Computed values

ωB97M-V/SMD//B3LYP-D4 with no outer waters gives [Co(C7H6N2)(H2O)5]2+ in water (octahedral, quartet, ligand bound by 1 ring N, protonated at ring N; ligand, in any protonation state: benzimidazole) an intrinsic atomic orbital partial charge on cobalt of 1.42 e, an intrinsic atomic orbital charge on the benzimidazole ligand of 0.14 e, an IAO charge per coordinated H2O (avg.) of 0.09 e, a charge of the most positive hydrogen atom in the intrinsic atomic orbital basis of 0.434 e and an unpaired spin population on the Co atom of 2.79.
ωB97M-V/SMD//B3LYP-D4 with no outer waters predicts that aqueous [Co(OH)4(H2O)2]⁻ (octahedral, singlet) has an intrinsic atomic orbital partial charge on cobalt of 1.44 e, an IAO charge per coordinated H2O (avg.) of 0.11 e, a mean IAO fragment charge per hydroxido ligand of -0.67 e and a charge of the most positive hydrogen atom in the intrinsic atomic orbital basis of 0.425 e.
ωB97M-V/SMD//B3LYP-D4 with no outer waters gives [CoCl2(OH)(H2O)2]− in water (trigonal bipyramidal, quartet) an intrinsic atomic orbital partial charge on cobalt of 1.29 e, a ⟨q_IAO⟩ of the Cl ligands of -0.80 e, an IAO charge per coordinated H2O (avg.) of 0.04 e, an IAO charge on the hydroxide ligand of -0.78 e, a charge of the most positive hydrogen atom in the intrinsic atomic orbital basis of 0.429 e and an unpaired spin population on the Co atom of 2.74.
ωB97M-V/SMD//B3LYP-D4 with no outer waters predicts that [CoCl2(OH)(H2O)3]⁰(aq) (singlet with an octahedral ligand arrangement) (remark: a closed shell was kept, though an open one is lower) has an intrinsic atomic orbital partial charge on cobalt of 1.32 e, a ⟨q_IAO⟩ of the Cl ligands of -0.60 e, an IAO charge per coordinated H2O (avg.) of 0.15 e, an IAO charge on the hydroxide ligand of -0.57 e and a charge of the most positive hydrogen atom in the intrinsic atomic orbital basis of 0.440 e.
ωB97M-V/SMD//B3LYP-D4 with no outer waters gives aqueous [CoCl4(OH)]²⁻ (trigonal bipyramidal, quintet) an intrinsic atomic orbital partial charge on cobalt of 1.55 e, a ⟨q_IAO⟩ of the Cl ligands of -0.74 e, an IAO charge on the hydroxide ligand of -0.58 e, a charge of the most positive hydrogen atom in the intrinsic atomic orbital basis of 0.382 e and an unpaired spin population on the Co atom of 3.06.